Calculated properties

- GaAl<sub>2</sub>AsSb<sub>2</sub> (P3m1), (11-20) surface plane, film thickness 4.3 Å: HSE06@PBE calculated band gap 2.10 eV